B on Si's site next to C on N's site in β-Si3N4 (P63/m) (charge +1, C1 symmetry, local vibrational mode: the highest of 3) was studied in r2SCAN meta-GGA (remark: may lie within the host's longitudinal optical band), where its harmonic frequency equals 1160 cm⁻¹, its harmonic wavenumber ν̃ after ¹¹B → ¹⁰B isotope substitution of the defect boron atom equals 1188 cm⁻¹ and its ν̃_harm (¹⁴N → ¹⁵N at an N 1.48 Å from the defect B) equals 1153 cm⁻¹.
adsorbed MoO2Cl2 on bare Rh(111) (non-dissociative adsorption, θ = 1.01 nm⁻²) was studied in r²SCAN+rVV10 (remark: at best metastable, as a reacted form is lower in r2SCAN+rVV10), where its min. d(Mo–Rh), adsorbate Mo to surface Rh equals 2.63 Å, its min. d(Cl–Rh), adsorbate Cl to surface Rh equals 2.37 Å, its min. d(O–Rh), adsorbate O to surface Rh equals 2.07 Å, its largest change in Mo-Cl bond length on adsorption equals 0.244 Å and its largest change in Mo-O bond length on adsorption equals 0.091 Å.
Within HSE06 on r²SCAN geometries, an O atom (neighbours Ga at 1.85 Å (which has 4 O), Zn at 2.05 Å (4 O), Zn at 2.07 Å (5 O), In at 2.23 Å (6 O); 2.41 Å from the defect) at interstitial H (charge 0; as H on metal; nearest metals Zn at 1.7 Å, Ga at 2.0 Å, Zn at 2.3 Å, Ga at 2.5 Å and Ga at 3.4 Å) in amorphous In-Ga-Zn oxide (In:Ga:Zn = 1:1:2) (remark: a learned potential made the glass; the structure isn't a minimum in HSE06; this form is never the stable one in HSE06) is found to have a s-orbital spin population in the atom's PAW sphere of 0.004 electrons and a spin-up minus spin-down p occupancy of the atom's PAW sphere of 0.079 electrons.
Within r²SCAN+rVV10, bulk tetragonal (P4mm) BaTiO3 (at -2.2% biaxial strain in its (001) plane) (remark: not checked against measurements) is found to have a calculated band gap of 2.3 eV.